At the PBEsol+U level, CdCo3O4 (space group R3m) (remark: not the ground state) shows a net magnetic moment μ of 1.12 Bohr magnetons per atom.
At the HSE06+BSE level, trigonal KSrTlCl6 (space group P312, trigonal) shows a binding energy of the first direct exciton of 1.879 eV and an energy of the lowest optically active exciton of 2.398 eV.
At the PET-OMat-S (machine-learned potential) level, tetragonal Cd2SeS (space group P-4m2, tetragonal) (superlattice with a 3 + 3 repeat) shows a κ_lat ⊥ c at 300 K of 8.274 W m-1 K-1.
At the HSE level, hexagonal Rb2Ag2SeTe (space group P-6m2, hexagonal) ((10-10) biaxial strain, ε = -1%) shows an atomic volume of 32.3 Å^3/atom.